amorphous HfO2 with 6.7 OH per 100 Å² of surface, inhibitor layer of (dimethylamino)dimethyl(octyl)silane (bound by SiMe2(nOct)(NMe2) + H* → SiC10H23* + C2H7N), 1.19 nm² cell, 0.8 molecules per nm² | r²SCAN+rVV10 (remark: one patch of a glass that a learned potential made; sensitive to the site; this layer may not form) | highest occupied state of the slab referenced to the vacuum level: -5.76 eV | LUMO energy of the slab relative to the vacuum level: -1.46 eV